crystal; system; method; remark; average cation charge from Bader analysis in cation layer 7 [e]; average cation charge from Bader analysis in cation layer 8 [e]
a shorted capacitor of polar (Pca21) Hf0.5Zr0.5O2 (001) between N-ended TiN(111) electrodes; 8 cation planes thick, ordered alloy, rock-salt TiN strained to fit the film, abrupt single-domain model, polarization counted from cubic fluorite, planes counted from the interface that the polarization points away from; r²SCAN+rVV10; "not checked against measurements; an electrode reconstructed"; 2.67; 2.60
a shorted capacitor of wurtzite Al0.67Sc0.33N (0001) between Ti-ended TiN(111) electrodes; 8 cation planes thick, ordered alloy with zigzag chains of the rarer cation, rock-salt TiN strained to fit the film, abrupt single-domain model, with Nb in place of the metal of the electrode's first plane at its top interface, polarized away from the top interface, planes counted from the interface that the polarization points away from; r²SCAN+rVV10; "not checked against measurements; the electrode is strained by up to 5.6%"; 2.22; 1.73